First-principles data

1. isolated neutral Y–Ru atom pair, lowest-energy state found, zero impact parameter, as a function of c.m. collision energy: scalar-relativistic Hartree-Fock (remark: not checked against measurements) internuclear separation at closest approach for E = 3 eV 1.827 Å, internuclear separation at closest approach for E = 10 eV 1.581 Å, internuclear separation at closest approach for E = 30 eV 1.369 Å, internuclear separation at closest approach for E = 100 eV 1.126 Å, internuclear separation at closest approach for E = 300 eV 0.907 Å, internuclear separation at closest approach for E = 1000 eV 0.667 Å
2. isolated neutral Zr–Te atom pair, lowest-energy state found, zero impact parameter, as a function of c.m. collision energy: scalar-relativistic CCSD(T) (remark: not checked against measurements) internuclear separation at closest approach for E = 1 eV 1.990 Å, internuclear separation at closest approach for E = 3 eV 1.924 Å, internuclear separation at closest approach for E = 10 eV 1.774 Å, internuclear separation at closest approach for E = 30 eV 1.552 Å, internuclear separation at closest approach for E = 100 eV 1.242 Å, internuclear separation at closest approach for E = 300 eV 0.959 Å
3. isolated neutral Tc–Ru atom pair, lowest-energy state found, zero impact parameter, as a function of c.m. collision energy: scalar-relativistic r2SCAN (remark: not checked against measurements) internuclear separation at closest approach for E = 1000 eV 0.683 Å, internuclear separation at closest approach for E = 3000 eV 0.4843 Å
4. an isolated pair of neutral Na and Os atoms, lowest electronic state found, head-on collision, by centre-of-mass energy: scalar-relativistic LDA (remark: not checked against measurements; lacks spin-orbit coupling, which matters here) internuclear separation at closest approach for E = 1 eV 1.876 Å, internuclear separation at closest approach for E = 3 eV 1.739 Å, internuclear separation at closest approach for E = 10 eV 1.490 Å, internuclear separation at closest approach for E = 30 eV 1.250 Å, internuclear separation at closest approach for E = 100 eV 0.986 Å
5. isolated neutral Na–Au atom pair, lowest-energy state found, zero impact parameter, as a function of c.m. collision energy: scalar-relativistic CCSD(T) (remark: not checked against measurements) internuclear separation at closest approach for E = 1 eV 1.831 Å, internuclear separation at closest approach for E = 3 eV 1.724 Å, internuclear separation at closest approach for E = 10 eV 1.522 Å, internuclear separation at closest approach for E = 100 eV 1.016 Å, internuclear separation at closest approach for E = 300 eV 0.772 Å, internuclear separation at closest approach for E = 1000 eV 0.544 Å
6. isolated neutral Mg–Ar atom pair, lowest-energy state found, zero impact parameter, as a function of c.m. collision energy: scalar-relativistic LDA (remark: not checked against measurements) internuclear separation at closest approach for E = 1 eV 2.202 Å, internuclear separation at closest approach for E = 3 eV 1.845 Å, internuclear separation at closest approach for E = 10 eV 1.510 Å, internuclear separation at closest approach for E = 30 eV 1.222 Å, internuclear separation at closest approach for E = 100 eV 0.878 Å, internuclear separation at closest approach for E = 300 eV 0.618 Å
7. isolated neutral Au–Tl atom pair, lowest-energy state found, zero impact parameter, as a function of c.m. collision energy: scalar-relativistic r2SCAN (remark: not checked against measurements; lacks spin-orbit coupling, which matters here) internuclear separation at closest approach for E = 1 eV 2.033 Å, internuclear separation at closest approach for E = 3 eV 1.955 Å, internuclear separation at closest approach for E = 10 eV 1.797 Å, internuclear separation at closest approach for E = 30 eV 1.590 Å, internuclear separation at closest approach for E = 100 eV 1.316 Å
8. isolated neutral In–Sb atom pair, lowest-energy state found, zero impact parameter, as a function of c.m. collision energy: scalar-relativistic PBE0 (remark: not checked against measurements) internuclear separation at closest approach for E = 1000 eV 0.728 Å, internuclear separation at closest approach for E = 3000 eV 0.526 Å
9. isolated neutral B–Pd atom pair, lowest-energy state found, zero impact parameter, as a function of c.m. collision energy: scalar-relativistic Hartree-Fock (remark: not checked against measurements) internuclear separation at closest approach for E = 1000 eV 0.3851 Å, internuclear separation at closest approach for E = 3000 eV 0.2452 Å
10. isolated neutral Cr–Rh atom pair, lowest-energy state found, zero impact parameter, as a function of c.m. collision energy: scalar-relativistic ωB97M-V (remark: not checked against measurements) internuclear separation at closest approach for E = 1 eV 1.681 Å, internuclear separation at closest approach for E = 3 eV 1.587 Å, internuclear separation at closest approach for E = 10 eV 1.420 Å, internuclear separation at closest approach for E = 30 eV 1.234 Å, internuclear separation at closest approach for E = 100 eV 1.010 Å, internuclear separation at closest approach for E = 300 eV 0.802 Å
11. an isolated pair of neutral Be and Au atoms, lowest electronic state found, head-on collision, by centre-of-mass energy: scalar-relativistic PBE0 (remark: not checked against measurements) internuclear separation at closest approach for E = 1000 eV 0.3969 Å, internuclear separation at closest approach for E = 3000 eV 0.254 Å
12. isolated neutral B–S atom pair, lowest-energy state found, zero impact parameter, as a function of c.m. collision energy: scalar-relativistic PBE0 (remark: not checked against measurements) internuclear separation at closest approach for E = 1000 eV 0.283 Å, internuclear separation at closest approach for E = 3000 eV 0.1561 Å
13. isolated neutral Mn–Au atom pair, lowest-energy state found, zero impact parameter, as a function of c.m. collision energy: scalar-relativistic LDA (remark: not checked against measurements) internuclear separation at closest approach for E = 1 eV 1.807 Å, internuclear separation at closest approach for E = 3 eV 1.730 Å, internuclear separation at closest approach for E = 10 eV 1.571 Å, internuclear separation at closest approach for E = 30 eV 1.355 Å, internuclear separation at closest approach for E = 100 eV 1.090 Å, internuclear separation at closest approach for E = 300 eV 0.865 Å
14. isolated neutral Zr–Nb atom pair, lowest-energy state found, zero impact parameter, as a function of c.m. collision energy: scalar-relativistic CCSD(T) (remark: not checked against measurements) internuclear separation at closest approach for E = 1000 eV 0.657 Å
15. isolated neutral As–Au atom pair, lowest-energy state found, zero impact parameter, as a function of c.m. collision energy: scalar-relativistic LDA (remark: not checked against measurements) internuclear separation at closest approach for E = 1000 eV 0.683 Å, internuclear separation at closest approach for E = 3000 eV 0.505 Å
16. isolated neutral Cr–Mn atom pair, lowest-energy state found, zero impact parameter, as a function of c.m. collision energy: scalar-relativistic r2SCAN (remark: not checked against measurements) internuclear separation at closest approach for E = 1 eV 1.670 Å, internuclear separation at closest approach for E = 3 eV 1.432 Å, internuclear separation at closest approach for E = 10 eV 1.253 Å, internuclear separation at closest approach for E = 30 eV 1.085 Å, internuclear separation at closest approach for E = 100 eV 0.876 Å, internuclear separation at closest approach for E = 300 eV 0.688 Å
17. isolated neutral Be–Ir atom pair, lowest-energy state found, zero impact parameter, as a function of c.m. collision energy: scalar-relativistic r2SCAN (remark: not checked against measurements; lacks spin-orbit coupling, which matters here) internuclear separation at closest approach for E = 1 eV 1.437 Å, internuclear separation at closest approach for E = 3 eV 1.370 Å, internuclear separation at closest approach for E = 10 eV 1.228 Å, internuclear separation at closest approach for E = 30 eV 1.023 Å, internuclear separation at closest approach for E = 100 eV 0.789 Å
18. isolated neutral Al–Ni atom pair, lowest-energy state found, zero impact parameter, as a function of c.m. collision energy: scalar-relativistic Hartree-Fock (remark: not checked against measurements) internuclear separation at closest approach for E = 3000 eV 0.296 Å
19. isolated neutral Sc–Pd atom pair, lowest-energy state found, zero impact parameter, as a function of c.m. collision energy: scalar-relativistic Hartree-Fock (remark: not checked against measurements) internuclear separation at closest approach for E = 1 eV 1.940 Å, internuclear separation at closest approach for E = 3 eV 1.775 Å, internuclear separation at closest approach for E = 10 eV 1.526 Å, internuclear separation at closest approach for E = 30 eV 1.293 Å, internuclear separation at closest approach for E = 100 eV 1.031 Å, internuclear separation at closest approach for E = 300 eV 0.808 Å
20. isolated neutral Cd–I atom pair, lowest-energy state found, zero impact parameter, as a function of c.m. collision energy: scalar-relativistic LDA (remark: not checked against measurements) internuclear separation at closest approach for E = 1000 eV 0.729 Å, internuclear separation at closest approach for E = 3000 eV 0.526 Å
21. isolated neutral La–Ta atom pair, lowest-energy state found, zero impact parameter, as a function of c.m. collision energy: scalar-relativistic r2SCAN (remark: not checked against measurements; r2SCAN's free La atom has a configuration that isn't the lowest in CCSD(T); lacks spin-orbit coupling, which matters here) internuclear separation at closest approach for E = 1 eV 1.903 Å, internuclear separation at closest approach for E = 3 eV 1.835 Å, internuclear separation at closest approach for E = 10 eV 1.693 Å, internuclear separation at closest approach for E = 30 eV 1.504 Å, internuclear separation at closest approach for E = 100 eV 1.246 Å, internuclear separation at closest approach for E = 300 eV 1.001 Å
22. isolated neutral Si–Co atom pair, lowest-energy state found, zero impact parameter, as a function of c.m. collision energy: scalar-relativistic r2SCAN (remark: not checked against measurements) internuclear separation at closest approach for E = 300 eV 0.671 Å, internuclear separation at closest approach for E = 1000 eV 0.4534 Å, internuclear separation at closest approach for E = 3000 eV 0.3005 Å
23. isolated neutral Al–Ba atom pair, lowest-energy state found, zero impact parameter, as a function of c.m. collision energy: scalar-relativistic ωB97M-V (remark: not checked against measurements) internuclear separation at closest approach for E = 1 eV 2.396 Å, internuclear separation at closest approach for E = 3 eV 2.110 Å, internuclear separation at closest approach for E = 10 eV 1.765 Å, internuclear separation at closest approach for E = 30 eV 1.454 Å, internuclear separation at closest approach for E = 100 eV 1.102 Å, internuclear separation at closest approach for E = 300 eV 0.802 Å
24. isolated neutral Os–Pb atom pair, lowest-energy state found, zero impact parameter, as a function of c.m. collision energy: scalar-relativistic CCSD(T) (remark: not checked against measurements; lacks spin-orbit coupling, which matters here) internuclear separation at closest approach for E = 1 eV 2.041 Å, internuclear separation at closest approach for E = 3 eV 1.962 Å, internuclear separation at closest approach for E = 10 eV 1.800 Å, internuclear separation at closest approach for E = 30 eV 1.579 Å, internuclear separation at closest approach for E = 100 eV 1.299 Å
25. an isolated pair of neutral Rb and Tl atoms, lowest electronic state found, head-on collision, by centre-of-mass energy: scalar-relativistic CCSD(T) (remark: not checked against measurements) internuclear separation at closest approach for E = 300 eV 0.977 Å, internuclear separation at closest approach for E = 1000 eV 0.724 Å, internuclear separation at closest approach for E = 3000 eV 0.526 Å
26. isolated neutral C–Cs atom pair, lowest-energy state found, zero impact parameter, as a function of c.m. collision energy: scalar-relativistic CCSD(T) (remark: not checked against measurements) internuclear separation at closest approach for E = 1000 eV 0.4412 Å, internuclear separation at closest approach for E = 3000 eV 0.2787 Å
27. isolated neutral Be–Kr atom pair, lowest-energy state found, zero impact parameter, as a function of c.m. collision energy: scalar-relativistic Hartree-Fock (remark: not checked against measurements) internuclear separation at closest approach for E = 1 eV 2.434 Å, internuclear separation at closest approach for E = 3 eV 1.831 Å, internuclear separation at closest approach for E = 10 eV 1.398 Å, internuclear separation at closest approach for E = 30 eV 1.097 Å, internuclear separation at closest approach for E = 100 eV 0.777 Å, internuclear separation at closest approach for E = 300 eV 0.533 Å
28. isolated neutral Zr–I atom pair, lowest-energy state found, zero impact parameter, as a function of c.m. collision energy: scalar-relativistic LDA (remark: not checked against measurements) internuclear separation at closest approach for E = 1 eV 1.990 Å, internuclear separation at closest approach for E = 3 eV 1.922 Å, internuclear separation at closest approach for E = 10 eV 1.769 Å, internuclear separation at closest approach for E = 30 eV 1.550 Å, internuclear separation at closest approach for E = 100 eV 1.245 Å, internuclear separation at closest approach for E = 300 eV 0.962 Å
29. isolated neutral Cu–Sb atom pair, lowest-energy state found, zero impact parameter, as a function of c.m. collision energy: scalar-relativistic LDA (remark: not checked against measurements) internuclear separation at closest approach for E = 1000 eV 0.627 Å, internuclear separation at closest approach for E = 3000 eV 0.4528 Å
30. an isolated pair of neutral Te and Hf atoms, lowest electronic state found, head-on collision, by centre-of-mass energy: scalar-relativistic CCSD(T) (remark: not checked against measurements; lacks spin-orbit coupling, which matters here) internuclear separation at closest approach for E = 1 eV 1.981 Å, internuclear separation at closest approach for E = 3 eV 1.919 Å, internuclear separation at closest approach for E = 10 eV 1.774 Å, internuclear separation at closest approach for E = 30 eV 1.556 Å, internuclear separation at closest approach for E = 100 eV 1.257 Å
31. isolated neutral He–Sn atom pair, lowest-energy state found, zero impact parameter, as a function of c.m. collision energy: scalar-relativistic LDA (remark: not checked against measurements) internuclear separation at closest approach for E = 1000 eV 0.2829 Å, internuclear separation at closest approach for E = 3000 eV 0.1605 Å
32. isolated neutral O–K atom pair, lowest-energy state found, zero impact parameter, as a function of c.m. collision energy: scalar-relativistic Hartree-Fock (remark: not checked against measurements) internuclear separation at closest approach for E = 1 eV 1.688 Å, internuclear separation at closest approach for E = 3 eV 1.564 Å, internuclear separation at closest approach for E = 10 eV 1.269 Å, internuclear separation at closest approach for E = 30 eV 0.988 Å, internuclear separation at closest approach for E = 100 eV 0.753 Å, internuclear separation at closest approach for E = 300 eV 0.561 Å